First-principles data

orthorhombic Hf<sub>3</sub>Pt<sub>4</sub>Si<sub>4</sub> (Immm, #71) by r²SCAN → imaginary part of the interband dielectric function at 3 eV 15, imaginary part of the interband dielectric function at 5 eV 12
MnAuAl (P63/mmc) by r²SCAN → principal EFG component V<sub>zz</sub> at the Mn site -1.94 ×10²¹ V/m², Mn-site field-gradient asymmetry parameter 0.23, abs(C<sub>Q</sub>) for Mn 15.4 MHz, maximum manganese nuclear quadrupole resonance (NQR) frequency 4.59 MHz, principal EFG component V<sub>zz</sub> at the Al site 3.09 ×10²¹ V/m², Al-site field-gradient asymmetry parameter 0.05
orthorhombic VFe<sub>4</sub>Ni<sub>3</sub> (Immm, #71) by r²SCAN (remark: metallic, and in good metals electrons carry most of the heat) → B/G 2.57, longitudinal wave speed c<sub>L</sub> 5.86 km s⁻¹, transverse sound velocity 2.97 km s⁻¹, mean sound velocity v<sub>m</sub> 3.33 km s⁻¹, Debye temperature 438 K, κ<sub>min</sub> 1.3 W/mK
Co2HfAl (Fm-3m) by r²SCAN → imaginary part of the interband dielectric function at 0.5 eV 12, imaginary part of the interband dielectric function at 0.75 eV 12, imaginary part of the interband dielectric function at 1 eV 10, imaginary part of the interband dielectric function at 1.25 eV 10, imaginary part of the interband dielectric function at 1.5 eV 14, imaginary part of the interband dielectric function at 2 eV 17
monoclinic RbSc<sub>5</sub>S<sub>8</sub> (C2/m, #12) by r²SCAN + spin-orbit coupling → SO split-off energy 0.088 eV, SOC-induced valence-band spin splitting 0.00 meV, VB spin-splitting coefficient α 0.00 eV Å, energy separation of the spin-split conduction bands 0.00 meV, spin-splitting parameter α of the conduction band 0.00 eV Å
monoclinic La<sub>3</sub>ZnIn<sub>3</sub> (C2/m, #12) by r²SCAN → Fermi-level density of states 0.56 per eV per atom
tetragonal VPt<sub>5</sub>P (P4/mmm, #123) by r²SCAN → mean ε2 over 800–2500 nm (interband only, no Drude term) 28
tetragonal Zr<sub>2</sub>TiPt (P4/mmm, #123) by r²SCAN → shear elastic modulus 40.4 GPa, E-modulus 110 GPa, transverse contraction ratio 0.36, mass density 9.12 g/cm3, bulk modulus B 130 GPa, universal anisotropy index A^U 0.29
monoclinic C<sub>15</sub>H<sub>12</sub>BrN<sub>3</sub>O (P2<sub>1</sub>, #4) by r²SCAN+rVV10 → shear elastic modulus 4.5 GPa, E-modulus 11.8 GPa, transverse contraction ratio 0.32, mass density 1.69 g/cm3, bulk modulus B 10.6 GPa, universal anisotropy index A^U 0.87
tetragonal RaMn<sub>2</sub>P<sub>2</sub> (I4/mmm, #139) by r²SCAN shifted to the HSE06 gap → index of refraction at 589 nm for light polarized perpendicular to the c-axis 3.73, index of refraction along c at a wavelength of 589 nm 3.70
orthorhombic NiV<sub>2</sub>(NH<sub>3</sub>)<sub>2</sub>O<sub>6</sub> (Pnma, #62) by r²SCAN+U → volume per atom 10.9 Å3/atom
tetragonal Rh<sub>3</sub>PtZn<sub>4</sub> (P4/mmm, #123) by r²SCAN → Rh 4d PDOS per atom integrated over occupied states 8.7, mean energy of the filled rhodium 4d states measured from the Fermi level -1.96 eV, Pt 5d PDOS per atom integrated over occupied states 9.3, mean energy of the filled platinum 5d states measured from the Fermi level -3.28 eV, Zn 3d PDOS per atom integrated over occupied states 10, mean energy of the filled zinc 3d states measured from the Fermi level -6.84 eV
CsLaCdBr6 (P-31c) by r²SCAN+rVV10 shifted to the HSE06 gap → direct optical absorption onset E<sub>onset</sub> at 1 μm⁻¹ 4.77 eV, calculated energy difference ΔE (absorption onset minus band gap) 0.11 eV, direct optical absorption onset E<sub>onset</sub> at 10 μm⁻¹ 5.06 eV, direct contribution to the absorption coefficient at 589 nm 0.00 per μm, ideal PCE at 0.5 μm absorber thickness (direct transitions only) 0.0 %
orthorhombic Sr<sub>3</sub>Ir<sub>2</sub>Zn<sub>3</sub> (Cmcm, #63) by r²SCAN → ρλ product along the least favorable axis 50.6 ×10⁻¹⁶ Ω m²
tetragonal VMoRh<sub>2</sub> (P4/mmm, #123) by r²SCAN → volume per atom 13.9 Å3/atom
ZnIBr2 (P1) by r²SCAN + spin-orbit coupling → r2SCAN E<sub>g</sub> w/ SOC 1.96 eV
MgHfPdCu (F-43m) by r²SCAN → avg. Bader vol. (Mg) 5.6 Å3, avg. Bader vol. (Hf) 14.7 Å3, avg. Bader vol. (Pd) 25.6 Å3, avg. Bader vol. (Cu) 19.8 Å3
hexagonal CsSb<sub>4</sub>O<sub>6</sub>Br (P6/mmm, #191) by r²SCAN+rVV10 → volume per atom 22.8 Å3/atom
BaMg2Hf2O7 (I4/mmm) by r²SCAN → elastic constant C<sub>11</sub> 350 GPa, elastic constant C<sub>12</sub> 105 GPa, elastic constant C<sub>13</sub> 83.1 GPa, elastic constant C<sub>33</sub> 249 GPa, elastic constant C<sub>44</sub> 93.0 GPa, elastic constant C<sub>66</sub> 105 GPa
tetragonal Sr<sub>2</sub>Ir<sub>3</sub>PdGa<sub>4</sub> (P-4m2, #115) by r²SCAN → reflectance at 450 nm 56 %, reflectance at 550 nm 60 %, reflectance at 633 nm 61 %, reflectance at 650 nm 61 %
monoclinic KTl<sub>2</sub>GaI<sub>4</sub> (P2/m, #10) by r²SCAN+rVV10 → principal EFG component V<sub>zz</sub> at the K site -0.25 ×10²¹ V/m², K-site field-gradient asymmetry parameter 0.79, abs(C<sub>Q</sub>) for K 0.360 MHz, maximum potassium nuclear quadrupole resonance (NQR) frequency 0.198 MHz, principal EFG component V<sub>zz</sub> at the Ga site 0.188 ×10²¹ V/m², Ga-site field-gradient asymmetry parameter 0.04
orthorhombic CsRb<sub>3</sub>I<sub>4</sub> (Cmmm, #65) by r²SCAN+rVV10 → calculated band gap 4.40 eV
monoclinic Pb<sub>2</sub>Mg(BO<sub>3</sub>)<sub>2</sub> (C2/m, #12) by r²SCAN → electron effective mass m* along a direction tilted 17° from the reciprocal axis a* 0.40 m0, m<sub>e</sub>* at 17° from c 0.56 m0, electron m* (∥ b) 0.68 m0
rhombohedral La<sub>3</sub>Co<sub>7</sub>C<sub>2</sub> (R-3m, #166) by r²SCAN → C 2p PDOS per atom integrated over occupied states 3.4, mean energy of the filled carbon 2p states measured from the Fermi level -5.19 eV
monoclinic BaNb<sub>2</sub>N<sub>4</sub> (Cc, #9) by r²SCAN → electron m* (∥ b) 1.3 m0, electron effective mass m* along a direction tilted 13° from the reciprocal axis a* 1.6 m0, m<sub>e</sub>* at 13° from c 4.0 m0
Sr3CaN2I2 (Cm) by r²SCAN+rVV10 → formation energy from the elements -1.36 eV/atom
cubic Ti<sub>6</sub>Ni<sub>7</sub>Ga<sub>16</sub> (Fm-3m, #225) by r²SCAN → unscreened Drude plasma frequency ħω_p 2.06 eV, energy of the lowest plasmon mode 16.73 eV, solar absorptance of an opaque sample 45 %, luminous transmittance of a 10 nm thick film 21 %, mean ε2 over 800–2500 nm (interband only, no Drude term) 36
monoclinic Ca<sub>3</sub>LaMn<sub>4</sub>O<sub>12</sub> (Pm, #6) by r²SCAN+U → formation energy from the elements -2.67 eV/atom
rhombohedral Na<sub>2</sub>NpI<sub>6</sub> (R-3, #148) by HSE06 → calculated lowest direct bandgap 2.37 eV
orthorhombic Ag<sub>7</sub>Zn<sub>2</sub>InSb<sub>2</sub> (Cmmm, #65) by r²SCAN → density of states at the Fermi energy including spin-orbit interaction 0.26 per eV per atom
triclinic C<sub>15</sub>H<sub>14</sub>BrN<sub>3</sub>O<sub>2</sub>S (P-1, #2) by r²SCAN+rVV10 shifted to the HSE06 gap → direct optical absorption onset E<sub>onset</sub> at 1 μm⁻¹ 3.14 eV, calculated energy difference ΔE (absorption onset minus band gap) 0.03 eV, direct optical absorption onset E<sub>onset</sub> at 10 μm⁻¹ 3.14 eV, direct contribution to the absorption coefficient at 589 nm 0.00 per μm, ideal PCE at 0.5 μm absorber thickness (direct transitions only) 3.2 %
CsRbGeOSeS (C2/m) by r²SCAN+rVV10 shifted to the HSE06 gap → direct optical absorption onset E<sub>onset</sub> at 1 μm⁻¹ 3.86 eV, calculated energy difference ΔE (absorption onset minus band gap) 0.18 eV, direct optical absorption onset E<sub>onset</sub> at 10 μm⁻¹ 4.82 eV, direct contribution to the absorption coefficient at 589 nm 0.00 per μm, ideal PCE at 0.5 μm absorber thickness (direct transitions only) 0.2 %